Simulation summary

Zn2Sn3Te5 (R3m), temperature: 600, bands: hse06, carriers: electrons, doping: 19 by strained cells' stresses (r2SCAN+rVV10) -> P-wave modulus (AMSET input) 71 GPa
ZnGa2GeN4 (#121), temperature: 300 by Boltzmann equation in PET-MAD, on a structure that the potential relaxed and DFT didn't -> proportion of lattice thermal conductivity due to interband phonon tunnelling at 300 K (Boltzmann transport, machine-learned interatomic potential) 0.33 %, fractional four-phonon scattering rate Γ4/Γ_tot of heat-carrying phonons at 300 K from the Boltzmann transport equation (BTE) using an ML interatomic potential 3.4 %, phonon mean free path at 50% cumulative lattice thermal conductivity at 300 K (BTE, machine-learning potential) 332.5 nm, lattice thermal conductivity along the a axis at 300 K from the Boltzmann transport equation with a machine learning interatomic potential 90.22 W/(m·K), κph,b (300 K, MLIP + BTE) 90.22 W/(m·K), κL along c at 300 K (MLIP-BTE) 91.85 W/(m·K)
LiMg3Pd3GeSb2 (Imm2) by r2SCAN+rVV10 -> reflectance contrast between polarisations at 633 nm 3 points, redness minus yellowness (a* − b*) 54
CsInSb2As2 (#20), temperature: 600, bands: hse06, carriers: electrons, doping: 19 by AMSET without the carriers' screening of phonons (r2SCAN's bands fitted to HSE06's, with spin-orbit coupling) -> Seebeck coefficient calculated with AMSET at 600 K and an electron concentration of 10¹⁹ cm⁻³ -430 μV K⁻¹, maximum n-type power factor at 600 K (AMSET) 20.6 μW/(cm K²), peak n-type thermoelectric power factor S²σ at 600 K along the most favorable axis, from AMSET 29.7 μW/(cm K²), AMSET n-type PF_best/PF_worst at 600 K and the optimal doping for the best axis 2.2, ZT at optimal n-type doping (T = 600 K, assumed κL) 0.82
Sc4TaN5 (#12), double counting: following, bands: r2scan, kelvin: 600, wavelength: 633 by r2SCAN+DMFT at 600 K with no U on the anions, paramagnetic, from the conductivity under 0.5 eV -> effective plasma frequency ωp from the DMFT optical spectral weight below 0.5 eV 5.22 eV
LaTe (#194), spin-orbit: if heavy by Ziman's formula (on r2SCAN's electron-phonon coupling, with PBEsol's spin-orbit correction) -> relative increase in electron-phonon resistivity with temperature at 300 K in r²SCAN (spin-orbit correction included, if any) 0.343 % per K
(212) LiCdIn2 surface (#123) by DFT-r2SCAN -> surface energy per unit area 0.52 J m-2
SbTe (P-3m1) by r2SCAN+rVV10 -> volume 32.4 Å³ per atom
LiBi3S5 (#2) by r2SCAN+rVV10 (remark: without LO-TO splitting) -> highest-frequency Γ mode without LO–TO splitting 281 cm⁻¹
Pd3Pt3TeSe4S (P42), temperature: 300 by Boltzmann equation in PET-MAD, on a structure that the potential relaxed and DFT didn't -> isotropic average of the lattice thermal conductivity κl at 300 K from MLP-based BTE calculations 3.90 W/(m·K), maximum directional lattice thermal conductivity κ_lat at T = 300 K (BTE with MLIP force constants) 4.01 W/(m·K), MLIP-BTE phonon thermal conductivity at 300 K, minimised over all directions 3.68 W/(m·K), ratio of largest to smallest principal lattice thermal conductivity at 300 K from the phonon Boltzmann equation with a machine-learnt potential 1.09, direction-averaged LTC in the isotopically pure limit at 300 K (MLP-based phonon BTE) 3.95 W/(m·K), mode-averaged relative phonon linewidth ⟨Γ/ω⟩ (MLFF + BTE, 300 K) 0.64 %
Ca2H2O (#164) by DFT-HSE06 -> computed Eg 3.20 eV
ordered MoGa0.75Al4.25 (#150) by DFT-r2SCAN -> density ρ 4.80 g/cm3, formation energy ΔEcp relative to the most competing phases 13 meV per atom, cohesive energy of the solid 4.08 eV/atom, DOS(EF) 0.17 per eV per atom
Rb2Au3 (Immm), (100) surface by DFT-r2SCAN -> surface energy per unit area 0.32 J m-2
Pd4BH2 (#65) by PBEsol with the coupling to phonons -> Sommerfeld coefficient 5.31 mJ/(mol K²)
Ba3Ti3O8 (#2) by r2SCAN+U -> maximum local magnetic moment 0.64 μ_B, μ0M 0.00 T, energy by which FM order is favored over the best competing order -68 meV per magnetic atom
Al5As2 (#115) by DFT-r2SCAN -> density ρ 3.40 g/cm3, formation energy ΔEcp relative to the most competing phases 130 meV per atom, cohesive energy of the solid 3.61 eV/atom, DOS(EF) 0.28 per eV per atom
Be2ClF7 (#9) by DFT-HSE06 -> computed Eg 5.81 eV
HgGe3Si4As2 (#5) by G0W0@r2SCAN (with r2SCAN's spin-orbit coupling added) -> computed direct QP gap (G₀W₀+SOC) 1.42 eV, computed minimum direct gap minus fundamental gap from G0W0 with spin-orbit coupling 0.23 eV
MoBO3 (#167), temperature: 300, grain: 20 by r2SCAN+U (remark: without scattering by spins) -> lattice thermal conductivity along the most conductive direction at 300 K (BTE, r2SCAN+U) 39.10 W/(m·K), average lattice thermal conductivity of the isotopically pure crystal at 300 K (BTE, r2SCAN+U) 40.57 W/(m·K), lattice thermal conductivity along the a axis at 300 K from the Boltzmann transport equation with r2SCAN+U 39.10 W/(m·K), κ_lat,b (300 K, BTE, r²SCAN+U) 39.10 W/(m·K), κph ∥ c (300 K, BTE, r2SCAN with Hubbard U) 34.35 W/(m·K)
(100) Be3SiAs2Se2 surface (#115) by DFT-r2SCAN (remark: may be polar) -> surface energy per unit area 0.85 J m-2
KAu (Cmcm) by DFT-r2SCAN -> E_form -0.35 eV/atom
Dy6MgSc2HfS14 (#6) by r2SCAN+rVV10 -> root-mean-square band velocity at EF 5.94 10⁵ m/s, min. plasma freq. over all directions 0.38 eV, ρλ figure of merit 84.4 10⁻¹⁶ Ω m², resistivity times electron mean free path along the axis where the product is smallest 29.6 10⁻¹⁶ Ω m², maximum plasma energy ħω_p 3.16 eV, plasma frequency anisotropy ωp,max/ωp,mid 5.2
LuScAl2O6 (#26) by DFT-r2SCAN -> shear modulus 128 GPa, modulus of elasticity 323 GPa
Cd2Sn2AsP3 (C2) by Boltzmann equation in r2SCAN+rVV10 -> wave-like tunneling fraction of the lattice thermal conductivity at 300 K from the Boltzmann transport equation with r2SCAN 0.43 %, r2SCAN Boltzmann-transport lattice thermal conductivity anisotropy (highest/lowest direction) at 300 K 1.14, r2SCAN BTE phonon thermal conductivity κph in the direction of poorest heat conduction at 300 K 11.18 W/(m·K), average phonon broadening relative to mode frequency at 300 K from the BTE with the r2SCAN functional 0.87 %, direction-averaged lattice thermal conductivity κL at 300 K from dispersion-corrected r2SCAN 11.9 W/(m·K)
Na2MgSi (#129) by AMSET without the carriers' screening of phonons (r2SCAN's bands fitted to HSE06's, with spin-orbit coupling) -> polar optical phonon (POP) fraction of intrinsic hole scattering at 600 K 95 %, AMSET p-type PF_best/PF_worst at 600 K and the optimal doping for the best axis 1.2, maximum p-type power factor along the best axis at 600 K from AMSET 31.7 μW/(cm K²), electrical conductivity σ computed with AMSET for 10¹⁹ cm⁻³ hole doping at 600 K 44 S/cm, hole mobility at p = 10¹⁹ cm⁻³ and 600 K (AMSET) 27 cm²/Vs
Li2MgTa2Nb2O8 (#6) by DD-r2SCANH with spin-orbit coupling -> computed Eg 2.25 eV
(001) Mg6Pd3Sn surface (#123) by DFT-r2SCAN -> surface energy per unit area 0.49 J m-2
LiVS2 (#160) by DFT-r2SCAN -> total magnetic moment per atom 0.00 μB per atom
Ba2SbBr (Fd-3m), (100) surface by r2SCAN+rVV10 -> surface energy per unit area 0.38 J m-2
ZnGa7 (#6) by DFT-r2SCAN -> E_form 0.01 eV/atom
Ac2O2Te (#139) by DD-r2SCANH with spin-orbit coupling -> computed Eg 3.25 eV
RhSnSbO6 (Cmmm) by DFT-r2SCAN -> volume 11.5 Å³ per atom